DFT results

Task: estimate the rev-vdW-DF2 result for the reaction SiH(CH3)2* → SiHCH3* + CH3* on Ni(111) (remark: this method missed its lab check).
Answer: activation barrier from the adsorbed reactant 0.58 eV

Q: What does r²SCAN+rVV10 give for rock salt AlN with Ca on 8.33% of the cation sites and O on 8.33% of the anion sites (stress-free, one quasi-random Al44Ca4N44O4 cell)?
A: The mean Bader charge of Al is 2.54 e, the mean Bader charge of Ca is 1.40 e, the mean Bader charge of N is -2.51 e and the mean Bader charge of O is -1.72 e.

Q: What does r²SCAN ΔSCF on r²SCAN+rVV10 geometries give for a surface Ga atom (bonded to 4 O, and to N of the adsorbate; 0.8 Å below the adsorbate-free surface's top heavy atom) beside reacted Sn(NMe2)4 (turned into C8H25N4Sn (with H from the slab, on Ga and O)) on amorphous InGaZnO4 with 6.9 OH groups/nm² (coverage 0.86 × 10¹⁴ cm⁻²) (remark: its lab check passed, but had no case like this; one small patch, and a learned potential made the glass; the surface is metastable, as it has a lower form; other products may be lower)?
A: The core-level Ga 2p3/2 binding-energy shift (relative to the substrate's own line) is 0.34 eV, the initial-state part of the Ga 2p3/2 shift (relative to the substrate's own line) is 0.11 eV and the final-state (screening) part of the Ga 2p3/2 shift (relative to the substrate's own line) is 0.23 eV.

Task: estimate the RPBE result for interstitial Al in PdAl in P213, cubic (remark: the same calculation in r2SCAN missed its lab check on diffusion in compounds; its lowest form is Al on Pd's site plus Pd interstitial).
Answer: migration barrier 0.11 eV and activation energy of diffusion, formation plus migration (stoichiometric crystal at 300 °C) 3.51 eV

Q: What does PBEsol on rescaled r²SCAN geometries (VASP) give for Pd on Ru's site at the intrinsic stacking fault on (111) in Ru in Fm-3m (relative to its site in the bulk) (remark: not checked against measurements)?
A: The site energy (1.1 Å from the fault's middle, in hexagonal stacking) is 0.419 eV, the site energy (3.2 Å from the fault's middle, in cubic stacking) is 0.089 eV and the site energy (5.4 Å from the fault's middle, in cubic stacking) is -0.048 eV.

Q: What does r²SCAN+rVV10 give for a SrTiO3/SrZrO3 superlattice (perovskite structure, (110) orientation) (1/1 stacking of cation planes, fully relaxed cell, P21 symmetry, pseudocubic setting a ≤ b) (remark: this method missed its lab check; the cell is polar, so this may be a frozen ferroelectric's response; omits the quantum motion that keeps real SrTiO3 non-polar)?
A: The soft-mode frequency along a is 91 cm-1, the soft-mode frequency along b is 139 cm-1, the soft-mode frequency along c is 144 cm-1, the soft-mode share of the ionic permittivity along a is 0.13, the soft-mode share of the ionic permittivity along b is 0.18 and the soft-mode share of the ionic permittivity along c is 0.32.

Task: estimate the ωB97X-D3(BJ) result for gaseous W(C6H6) (name: (benzene)tungsten) (remark: a ground state's spin is unsure).
Answer: W-C distance (center to ligand) 2.184 Å

Task: estimate the r²SCAN+rVV10 result for a supported Co_4 cluster on a single layer of WSe2 (remark: this method missed its lab check; reactions weren't searched for, so a lower one may exist).
Answer: energy of a form that breaks surface bonds, relative to the lowest intact form -2.32 eV

Task: estimate the DFT (r2SCAN) result for an O atom (bonded to 1 In and 2 Ga; 2.97 Å from the defect) at an O vacancy holding one H (charge +1; as H on metal; the missing O was bonded to 2 In and 1 Ga; nearest metals Ga at 1.8 Å, In at 2.1 Å, In at 2.2 Å, Ga at 3.1 Å and Ga at 3.2 Å) in amorphous In-Ga-Zn oxide (In:Ga:Zn = 1:3:2) (remark: such values missed their lab check; a learned potential made the glass).
Answer: quadrupole coupling C_Q of ¹⁷O 5.74 MHz and field-gradient asymmetry η 0.44

Task: estimate the hybrid DFT (HSE06) result for an Ir interstitial defect in alpha-quartz SiO2 in P3221, trigonal (charge +1, spin 1, about C2 symmetry, nucleus: Ir with 2 O at 2.08 Å, part of the defect and with the most spin).
Answer: net spin on the atom (in its Voronoi cell) 1.693 electrons, net s spin on the atom (in its PAW sphere) 0.677 electrons, net p spin on the atom (in its PAW sphere) 0.006 electrons and net d spin on the atom (in its PAW sphere) 1.388 electrons

Task: estimate the RPBE result for WSi2 in I4/mmm (C11b structure, in uniaxial strain normal to (100), lateral lattice held) (remark: past the first instability in r2SCAN).
Answer: true tensile stress (at 18% tensile strain) 39.6 GPa, true tensile stress (at 21% tensile strain) 40.0 GPa, true tensile stress (at 24% tensile strain) 39.8 GPa and true tensile stress (at 27% tensile strain) 39.2 GPa

Q: What does r²SCAN-D4//ωB97X-D3(BJ) give for the gas-phase dissociative ionization e⁻ + Zn(CH2tBu)Cl → Zn(CH2tBu) + Cl⁺ + 2 e⁻ (remark: not checked against measurements)?
A: The thermochemical threshold energy at 0 K is 17.68 eV.

Q: What does a collision-limit estimate on r²SCAN-D4//PBE0-D3(BJ) give for the gas-phase reaction Sc(iPr)Cl2 → ScCl2 + iPr (remark: not checked against measurements)?
A: The log10 of an upper bound on the high-pressure rate constant in s⁻¹ (200 °C) is -8.2, the log10 of an upper bound on the high-pressure rate constant in s⁻¹ (300 °C) is -3.5 and the log10 of an upper bound on the high-pressure rate constant in s⁻¹ (400 °C) is -0.2.

Q: What does HSE06 on r²SCAN geometries give for the I1 stacking fault on (0001) in CdS in P63mc (under 2% tensile biaxial strain in the plane) (remark: not checked against measurements)?
A: The fault energy is 9.0 mJ/m².

Task: estimate the harmonic transition-state theory on RPBE//rev-vdW-DF2 result for splitting of chemisorbed SiF3I into adsorbed SiF3 and an iodine adatom on Si-terminated C54-type TiSi2(111).
Answer: log10 of the backward rate constant in s⁻¹ (300 °C, per site at unit coverages) 2.9 and log10 of the reaction probability per collision from the gas (300 °C) -9.6

Task: estimate the r²SCAN+rVV10 result for 4H-SiC(0001), with one H on each top Si atom, after adsorbing 12.2 O per nm² (0.98 nm² supercell) (remark: a rebuilt layer, which a real surface needn't reach; on the hexagonally stacked one of this polytype's two terraces).
Answer: number of broken back bonds in the cell 48

Q: What does hybrid DFT (HSE06) give for a Na atom occupying a Hf lattice site in monoclinic HfO2 in P21/c, monoclinic (N↑ − N↓ equivalent to 0 μB at q = -1 and 1 μB at q = -2) (remark: one charge is never the lowest (negative U))?
A: The transition level above valence band (-1/-2) is 1.69 eV and the transition level below conduction band (-1/-2) is 4.03 eV.

Task: estimate the ωB97M-V//ωB97X-D3(BJ) result for the gas-phase dissociation SiMe3(CF3) → SiMe2(CF3) + CH3 (remark: not checked against measurements).
Answer: bond dissociation energy at 0 K 4.09 eV

Task: estimate the DFT (r2SCAN) result for a primary knock-on carbon atom in C in Fd-3m, cubic (PKA bonded to 4 C, 184-atom supercell, T = 0 K, recoil about 3° off [-1-1-1] and 69° from the direction to a bonded neighbor, impact parameter 0.2 Å with the C atom 4.6 Å ahead, single trajectory at a PKA energy of 32.6 eV) (remark: not checked against measurements; run without spin, though a magnetic state lies lower).
Answer: energy stored in the relaxed damage 18.31 eV

Q: What does PBE0-D3(BJ)/SMD//B3LYP-D4 give for the aqueous cleavage of the Ge-H bond of Ge(GeH3)2(OH)-H (a cluster model of germanium) by water (3 further explicit waters, in pure water, direct path with no adduct) (remark: this method missed its lab check; the change with temperature is unreliable; ωB97M-V's barriers for Ge and SiGe are far above those from measured etch rates)?
A: The log10 of the Eyring rate per bond in s⁻¹ (80 °C, in pure water) is -10.4 and the log10 of the Eyring rate per bond in s⁻¹ (160 °C, in pure water) is -7.7.

Task: estimate the r²SCAN+rVV10 result for the reaction Si-O + NH3 → Si-NH2 + H-O of one molecule with one Si-O bond in SiOₓ (amorphous, x = 1.75, cell formula Si40O70) (single typical bond, r = 1.63 Å, nearest neighbors 3 O + 1 Si for the attacked Si and 2 Si for the leaving O, θ(Si–O–Si) = 147°) (remark: this method missed its lab check on reaction energies; the glass is a bond-switching model; other bonds change too; the attacked bond doesn't fully break).
Answer: reaction energy (from the free gas and the empty glass, negative if favourable) 1.06 eV

Q: What does one-shot HSE06 on r²SCAN+rVV10 orbitals and geometries give for a free-standing (100) film of 6 cation layers cut from body-centred tetragonal (P42/mnm) AlN (Miller indices referred to a 5.3 × 5.3 × 3.1 Å cell, clean surface) (remark: not checked against measurements; the k-mesh can miss a band edge)?
A: The ionisation energy (mean of both faces) is 6.42 eV, the electron affinity (mean of both faces) is 1.99 eV and the theoretical band gap (counting any surface states) is 4.43 eV.

Task: estimate the HSE06 on r²SCAN geometries result for an O atom (bonded to 2 In and 2 Zn at 1.91 to 2.18 Å) in amorphous In-Zn oxide (In:Zn = 1:1) (defect-free, quenched sample 2) (remark: such values missed their lab check; a learned potential made the glass).
Answer: quadrupole coupling C_Q of ¹⁷O 1.47 MHz

Task: estimate the PBE0-D3(BJ)//ωB97X-D3(BJ) result for gaseous YI2 (name: yttrium diiodide) (remark: not checked against measurements).
Answer: vertical ionization energy 6.50 eV, adiabatic ionization energy 6.42 eV and adiabatic electron affinity 1.58 eV

Task: estimate the transition-state theory on optB88-vdW//r²SCAN+rVV10 result for the reaction Si-H* + Ru(cymene)(chd) → Si-Ru(cymene)(chd·H)* (Ru(cymene)(chd) = (1,3-cyclohexadiene)(p-cymene)ruthenium) on Si(100)-2×1:H, with a single H on every dimer atom (cell footprint 1.18 nm², gas pressure set to 10 Pa) (remark: r2SCAN+rVV10 missed its lab check on sticking probabilities; a lower path may exist; the path runs on past a lower product; the saddle covers only part of the step; with estimated vibrations).
Answer: log10 of the reverse rate constant in s⁻¹ (250 °C) 0.5

Task: estimate the r²SCAN+rVV10 result for Zn+V co-substituted AlN in the zinc blende structure (cation site fractions: Zn 33.3%, V 16.7%) (cell and ions relaxed to zero stress, single Al24Zn16V8N48 SQS cell).
Answer: mean Bader charge of Al 2.49 e, mean Bader charge of V 1.96 e, mean Bader charge of Zn 1.10 e and mean Bader charge of N -1.94 e

Q: What does hybrid DFT (HSE06) give for a hole-induced peroxide defect (self-trapped holes, net charge +2) in amorphous In-Ga-Zn oxide of atomic ratio In:Ga:Zn = 4:2:3 (in a few-Å radius around an O site at the VB edge, original nearest neighbors Zn 1.90 Å, In 2.04 Å, In 2.17 Å) (remark: a learned potential made the glass; not checked against measurements, and a related check on crystals missed; a single hole may be bound too weakly; one site in one model)?
A: The effective correlation energy U is -0.83 eV.

Q: What does r²SCAN+rVV10 give for Hf0.5Zr0.5O2 (polar orthorhombic Pca2₁) doped with Er on 12.5% of the cation sublattice and charge-balanced by vacancies on 3.12% of O sites (cell and ions relaxed to zero stress, single Hf14Zr14Er4O62 SQS cell) (remark: not checked against measurements; 4f levels left out)?
A: The theoretical band gap (counting any defect levels) is 4.18 eV.

Q: What does PBE0-D3(BJ)//ωB97X-D3(BJ) give for the gas-phase dissociation Al(C5Me5)Me → Al(C5Me5) + CH3 (remark: not checked against measurements)?
A: The bond dissociation energy at 0 K is 1.18 eV.

Q: What does r²SCAN-D4//ωB97X-D3(BJ) give for gaseous TaMe2 (name: dimethyltantalum) (remark: not checked against measurements)?
A: The vertical ionization energy is 6.66 eV, the adiabatic ionization energy is 6.51 eV and the vertical electron affinity is 0.25 eV.

Task: estimate the rev-vdW-DF2 result for solid W(C6H9N2O)2O2 (C6H9N2O has SMILES CC(C)([O-])n1cccn1) (molecular crystal, space group Cc, 2 formula units per primitive cell, hypothetical packing copied from the Mo analogue).
Answer: mean W-O bond length 1.860 Å, mean W-N bond length 2.314 Å, shortest intermolecular O-H contact 2.15 Å, shortest intermolecular C-H contact 2.66 Å, shortest intermolecular O-C contact 3.05 Å and shortest intermolecular W-C contact 4.11 Å

Task: estimate the DFT (r2SCAN) result for Ca on Zr's site in monoclinic ZrO2 in P21/c (net spin 0 μB at charge 0 and 1 μB at charge -1) (remark: one charge is never the lowest (negative U); this method missed its lab check).
Answer: transition level above valence band (0/-1) 0.73 eV and transition level below conduction band (0/-1) 3.42 eV